According to PBEsol on r2SCAN+rVV10 geometries, a free-standing (111) film of 5 cation layers cut from polar orthorhombic (Pca21) HfO2 (polar axis c, bare) (remark: not checked against measurements; includes the effect of the field from its faces' net charge) has a slab energy in excess of the bulk crystal divided by the total area of both surfaces of 1.422 J m-2 and an energy with respect to the bulk monoclinic (P21/c) phase of 458.7 meV per cation.

According to r2SCAN on r2SCAN+rVV10 geometries, a free-standing Hf0.5Zr0.5O2 slab (parent phase: tetragonal P42/nmc, orientation: (100), cation layers: 8) (indexing basis (a, b, c) = (3.6, 3.6, 5.2) Å, interleaved Hf and Zr planes, 1×2 surface mesh, both faces bare) (remark: not checked against measurements; the film left that phase as it relaxed, and what it became depends on the search) has a slab energy in excess of the bulk crystal divided by the total area of both surfaces of 1.322 J m-2, an energy with respect to the bulk monoclinic (P21/c) phase of 496.3 meV per cation and an unsigned vacuum potential jump ΔV_vac between opposite faces of 0.00 eV.

According to one-shot HSE06 on r2SCAN+rVV10 orbitals and geometries, an unsupported (111) nanosheet of 5 cation layers taken from the cubic P-43m polymorph of ZrO2 (HF adsorbed on both faces, 1 per 45 Å² on each) (remark: not checked against measurements; the film left that phase as it relaxed, and what it became depends on the search) has a surface excess energy per unit area relative to the parent crystal and gaseous HF at 0 K, averaged over both sides of 0.268 J m-2 and a relative energy (references: bulk monoclinic P21/c and free HF, 0 K) of 201.9 meV per cation.